Q: What does LAK on r²SCAN geometries give for an O atom (bonded to 2 Ga and 1 Zn; 3.31 Å from the defect) at an O vacancy (charge +2; the missing O was bonded to 2 Ga and 1 Zn; nearest metals Ga at 2.0 Å, Ga at 2.1 Å, Zn at 2.5 Å, Ga at 3.3 Å and Ga at 3.4 Å) in amorphous gallium zinc oxide with an atomic Ga:Zn ratio of 1:1 (remark: such values missed their lab check; a learned potential made the glass)?
A: The quadrupole coupling C_Q of ¹⁷O is 4.64 MHz.

Task: estimate the LAK on r²SCAN geometries result for an O atom (bonded to 3 Ga at 1.86 to 2.03 Å) in amorphous indium gallium oxide with an atomic In:Ga ratio of 1:2 (undefected host, quenched structure no. 5) (remark: such values missed their lab check; a learned potential made the glass).
Answer: quadrupole coupling C_Q of ¹⁷O 5.36 MHz

Task: estimate the r²SCAN with semicore states result for an O atom (bonded to 3 In at 2.04 to 2.14 Å) in a-In–Ga–Zn–O with cation ratio In:Ga:Zn = 2:1:2 (undefected host, quenched structure no. 5) (remark: such values missed their lab check; a learned potential made the glass).
Answer: quadrupole coupling C_Q of ¹⁷O 2.33 MHz

Task: estimate the LAK on r²SCAN geometries result for an O atom (bonded to 3 In and 1 Ga; 2.86 Å from the defect) at an O vacancy (charge 0; the missing O was bonded to 2 In and 2 Ga; nearest metals Ga at 1.6 Å, In at 2.1 Å, Ga at 2.2 Å, In at 2.4 Å and Ga at 3.4 Å) in amorphous indium gallium oxide with an atomic In:Ga ratio of 2:1 (remark: such values missed their lab check; a learned potential made the glass; the structure isn't a minimum in HSE06).
Answer: quadrupole coupling C_Q of ¹⁷O -2.37 MHz